DFT results

## bare aluminum (111) substrate, gain peak (mostly the C-C stretch of CH bonded to two C and Ru) in the infrared difference spectrum (after less before, reacting groups only, field normal to the surface, 20 cm-1 line width) of the step RuCp2 → Ru(C5H5)* + C5H5*, 1.1 nm² per periodic cell
r²SCAN+rVV10 results
remark: not checked against measurements; the product may have lower forms
increase in infrared intensity per cell (equivalent single line of the same height): 3.1 km/mol

## low-cristobalite SiO2(101) (single-silanol coverage: 4.9 nm⁻²), gain peak (mostly the antisymmetric C-H stretch of CH3 bonded to C) in the infrared difference spectrum (after less before, reacting groups only, field normal to the surface, 20 cm-1 line width) of the step O-SiMe3* + SiH2(NEt2)2 → O-SiH2(NEt2)* + SiMe3(NEt2) (earlier: SiMe3(NMe2) binds at O-H and loses NMe2 as HNMe2), 1.6 nm² per periodic cell
r²SCAN+rVV10 results
remark: not checked against measurements; the product may have lower forms
increase in infrared intensity per cell (equivalent single line of the same height): 7.8 km/mol

## bare (0001) surface of hexagonal La2O3, gain peak (mostly the symmetric C-H stretch of CH3 bonded to N) in the infrared difference spectrum (after less before, reacting groups only, field normal to the surface, 20 cm-1 line width) of the step SiMe3(NMe2) → SiMe3* + NMe2*, 1.2 nm² per periodic cell
r²SCAN+rVV10 results
remark: not checked against measurements; the product may have lower forms
increase in infrared intensity per cell (equivalent single line of the same height): 24 km/mol

## uncovered AlN(10-10), gain peak (mostly the antisymmetric deformation of CH3 bonded to N) in the infrared difference spectrum (after less before, reacting groups only, field normal to the surface, 20 cm-1 line width) of the step Hf(NMe2)4 → Hf(NMe2)3* + NMe2*, 0.9 nm² per periodic cell
r²SCAN+rVV10 results
remark: not checked against measurements; the product may have lower forms
increase in infrared intensity per cell (equivalent single line of the same height): 12 km/mol

## (10-10) surface of β-Si3N4 bearing 4.5 NH2 and 4.5 NH per square nanometer, gain peak (mostly the symmetric N-H stretch of hydrogen-bonded NH2 bonded to Si) in the infrared difference spectrum (after less before, reacting groups only, field normal to the surface, 20 cm-1 line width) of the step N-H* + SiMe3(NMe2) → N-SiMe3* + HNMe2, 1.3 nm² per periodic cell
r²SCAN+rVV10 results
remark: not checked against measurements; the product may have lower forms
increase in infrared intensity per cell (equivalent single line of the same height): 1.4 km/mol

## hydroxylated (-111) surface of monoclinic HfO2 with 2.3 terminal OH/nm² and 2.3 bridging OH/nm², gain peak (mostly the O-H stretch of hydrogen-bonded OH bonded to two Hf; the lower in wavenumber of 2 such) in the infrared difference spectrum (after less before, reacting groups only, field normal to the surface, 20 cm-1 line width) of the step O-H* + MoF6 → O-MoF5* + HF, 1.3 nm² per periodic cell
r²SCAN+rVV10 results
remark: not checked against measurements; other bonds also changed, which the equation doesn't show; the product may have lower forms
increase in infrared intensity per cell (equivalent single line of the same height): 30 km/mol

## bare copper (100) substrate, gain peak (mostly the symmetric C-H stretch of CH3 bonded to N) in the infrared difference spectrum (after less before, reacting groups only, field normal to the surface, 20 cm-1 line width) of the step SiMe3(NMe2) → SiMe3* + NMe2*, 1.0 nm² per periodic cell
r²SCAN+rVV10 results
remark: not checked against measurements; the product may have lower forms
increase in infrared intensity per cell (equivalent single line of the same height): 1.2 km/mol

## bare p(2x2) Ge(100) slab with buckled Ge–Ge dimers, gain peak (mostly the antisymmetric C-H stretch of CH3 bonded to C) in the infrared difference spectrum (after less before, reacting groups only, field normal to the surface, 20 cm-1 line width) of the step Hf(NEtMe)4 → Hf(NEtMe)3* + NEtMe*, 1.3 nm² per periodic cell
r²SCAN+rVV10 results
remark: not checked against measurements; the product may have lower forms
increase in infrared intensity per cell (equivalent single line of the same height): 30 km/mol

## a-InGaZnO4 surface at a coverage of 6.9 OH/nm², gain peak (mostly the bend of OH bonded to Al, Ga and In) in the infrared difference spectrum (after less before, reacting groups only, field normal to the surface, 20 cm-1 line width) of the step O-H* + O-AlMe2* → (O)2AlMe* + CH4 (earlier: AlMe3 monomer binds at O-H and loses Me as CH4), 1.2 nm² per periodic cell
r²SCAN+rVV10 results
remark: not checked against measurements; one small patch, and a learned potential made the glass; noisy force constants; the product may have lower forms
increase in infrared intensity per cell (equivalent single line of the same height): 27 km/mol

## Si(100)-(2×1), with one NH2 and one H on each dimer, and every NH2 on the same side of the row, gain peak (mostly the antisymmetric N-H stretch of NH2 bonded to Si) in the infrared difference spectrum (after less before, reacting groups only, field normal to the surface, 20 cm-1 line width) of the step N-H* + SiMe3(NMe2) → N-SiMe3* + HNMe2, 1.2 nm² cell
r²SCAN+rVV10 results
remark: not checked against measurements; the product may have lower forms
increase in infrared intensity per cell (equivalent single line of the same height): 1.8 km/mol

## Mo(110) with O occupying threefold hollows at half-monolayer coverage, (2×1), gain peak (mostly the scissor of NH2 bonded to Mo and N) in the infrared difference spectrum (after less before, reacting groups only, field normal to the surface, 20 cm-1 line width) of the step N2H4 → NHNH2* + H* (N2H4 dissociates at a bond to H), 1.1 nm² per periodic cell
r²SCAN+rVV10 results
remark: not checked against measurements; the product may have lower forms
increase in infrared intensity per cell (equivalent single line of the same height): 18 km/mol